Simulation summary

| Crystal | Symmetry | Theory | E_form [eV per atom] | observed |
|---|---|---|---|---|
| In2Zn3S6 | #156 | GGA-PBE | -0.64 | - |
| GdCoSn | Pnma | GGA-PBE | -0.47 | - |
| FeLi2SiO4 | #11 | r²SCAN+U | -2.35 | - |
| Nb2MoBe2 | P4/mbm | r²SCAN | -0.21 | - |
| AgKSe | #129 | r²SCAN+rVV10 | -0.80 | - |
| W11Pr4Ra9O48 | #81 | r²SCAN | -2.90 | - |
| Pb3Te2Se | #44 | r²SCAN+rVV10 | -0.53 | - |
| rock-salt GdO | - | GGA-PBE | -2.80 | - |
| HgBa2Sb2 | #36 | r²SCAN | -1.02 | - |
| BeYB2 | #194 | r²SCAN | -0.15 | - |
| SnPtF8 | #15 | r²SCAN | -2.01 | - |
| CoHf4P | #43 | r²SCAN | -0.64 | - |
| FeCoCsO4 | #146 | HSE | -1.43 | - |
| Li2PdO2 | Immm | GGA-PBE | -1.36 | - |
| FeAgCl6 | #10 | r²SCAN+U+rVV10 | -0.67 | - |
| AgAs2O6 | #12 | HSE | -0.93 | - |
| Be3Ta2C4 | #194 | r²SCAN | -0.17 | - |
| ZrSrO3 | #148 | r²SCAN | -3.52 | ZrSrO3 (Pnma): formation enthalpy -1767.3 kJ/mol (298 K) |
| IrBaNaH6 | #216 | r²SCAN | -0.62 | - |
| MgLi8Ge | #83 | GGA-PBE | -0.15 | - |
| Ra7Rh2O11 | I4/mmm | GGA-PBEsol | -2.03 | - |
| Be3FeMn2 | #12 | r²SCAN | -0.12 | - |
| Ni2Hg3Se2F6 | #164 | r²SCAN | -1.54 | - |
| CrMn2Cs2Se4 | #72 | HSE | -1.15 | - |
| IrLu3O6 | #148 | r²SCAN | -3.04 | - |
| SnGe2As3 | #12 | optB86b-vdW | -0.03 | - |
| CuK4O4 | #8 | r²SCAN | -1.17 | - |
| VMnO3 | #9 | r²SCAN+U | -2.28 | - |
| AsNF8 | #1 | r²SCAN+D4 | -1.55 | - |
| CaC2 | #152 | r²SCAN | -0.14 | CaC2 (I4/mmm): formation enthalpy -14.5 kcal/mol (298 K) |
| B2P3 | #8 | r²SCAN+rVV10 | -0.37 | - |
| BeNiHf | #62 | r²SCAN | -0.41 | - |